Simulation summary

Q: What does DFT-HSE06 give for NbCu4 in I4/m?
A: The atomic volume is 13 Å³ per atom.

Task: estimate the PET-OMAD-S (machine-learned potential) result for ordered Hf0.75Zr0.25Sb0.5As0.5 in P-3m1.
Answer: atomic volume 21 Å³ per atom

Q: What does DFT-r2SCAN give for Cd6Se5Te in C2/m (at 2 GPa)?
A: The a is 17.62 Å, the b-axis lattice constant is 4.028 Å, the c lattice constant is 8.098 Å, the crystallographic density D_x is 7.106 g/cm3, the mean nearest-neighbour (NN) spacing is 2.797 Å and the average of the 6 shortest interatomic distances from the Cd site is 2.857 Å.

Task: estimate the TASK result for HCl in Pnma (at 6 GPa).
Answer: electron effective mass 0.57 m₀